Simulation summary

Q: What does r2SCAN give for trigonal BaSi2 (P-3m1) (+1.5% biaxial strain in the (0001) plane, other dimensions held)?
A: The density of states within about 0.2 eV of the Fermi level is 0.288 states/eV per atom, the mean Fermi velocity is 5.592 10⁵ m/s, the Drude plasma energy (mean over directions) is 3.267 eV, the Drude plasma energy (in the basal plane) is 3.525 eV, the Drude plasma energy (along c) is 2.675 eV and the resistivity times mean free path, ρλ (mean over directions) is 29.96 10⁻¹⁶ Ω m².

Q: What does LDA give for Sc2AlN3 (C2/c)?
A: The volume is 10 Å³/atom.